We ran transition-state theory on r2SCAN+rVV10 on the reaction [C6H15O3Si]* + HfCl4 → Cl* + [C6H15O3Si]HfCl3* at a full inhibitor layer of trimethoxy(propyl)silane (bound by Si(nPr)(OMe)3 → SiC6H15O3* + ½ H2; 1.9 per nm²) on clean Ru(0001) (1.57 nm² supercell, gas pressure 10 Pa) (remark: not checked against measurements; from a constrained structure, not a true saddle; with estimated vibrations) and found that its log10 of the prefactor of the reaction from the adsorbed state in s⁻¹ (250 °C) is 13.1 and its log10 of the rate constant of the reaction from the adsorbed state in s⁻¹ (250 °C) is 9.1.

We ran transition-state theory on r2SCAN+rVV10 on the reaction SiMe3(NMe2) → SiMe3* + NMe2* (SiMe3(NMe2) = (dimethylamino)trimethylsilane) on aminated m-HfO2(001) slab carrying bridge-bonded NH2 (3.8 nm⁻²) and bridge-bonded OH (3.8 nm⁻²) (1.06 nm² supercell, gas pressure 10 Pa) (remark: this method missed its lab check on sticking probabilities; the slab has a lower form; with estimated vibrations) and found that its log10 of the prefactor of the reaction from the adsorbed state in s⁻¹ (250 °C) is 10.9 and its log10 of the rate constant of the reaction from the adsorbed state in s⁻¹ (250 °C) is 1.4.